Calculated properties

ordered In0.5Ga0.5As (space group Aem2), uniaxial strain ε = -0.5% along [001] | revPBE | volume 27.8 Å³/atom
LiAgF2 (space group R-3m) | PBE | volume 12.6 Å³/atom